Simulation summary

Task: estimate the DD-RSH-CAM result for a molybdenum interstitial defect (Mo_i) in cubic yttrium(III) oxide.
Answer: dNN(Mo–O) at q = +6 1.87 angstrom, dNN(Mo–O) at q = +5 1.86 angstrom, dNN(Mo–O) at q = +4 1.99 angstrom, dNN(Mo–O) at q = +3 2.11 angstrom, dNN(Mo–O) at q = +2 2.16 angstrom and dNN(Mo–O) at q = +1 2.25 angstrom

Q: What does r²SCAN give for Mo on Pb's site in Pb2ZrTiO6 (space group R3m) (on the 3a site with 9 O neighbours at a mean 2.77 Å)?
A: The dNN(Mo–O) at q = +4 is 1.67 angstrom, the off-center displacement of Mo (charge state +4) is 1.04 angstrom, the dNN(Mo–O) at q = +3 is 1.67 angstrom, the off-center displacement of Mo (charge state +3) is 0.95 angstrom, the dNN(Mo–O) at q = +2 is 1.96 angstrom and the off-center displacement of Mo (charge state +2) is 0.77 angstrom.

Task: estimate the HSE06 result for a molybdenum interstitial defect (Mo_i) in ferroelectric orthorhombic zirconium oxide (remark: this charge state isn't settled).
Answer: dNN(Mo–O) at q = 0 2.09 angstrom

Q: What does r²SCAN give for molybdenum on the cerium site (MoCe) in ceria (cerium(IV) oxide) (space group Fm-3m, #225) (remark: this charge state isn't settled)?
A: The dNN(Mo–O) at q = +3 is 1.81 angstrom and the off-center displacement of Mo (charge state +3) is 0.09 angstrom.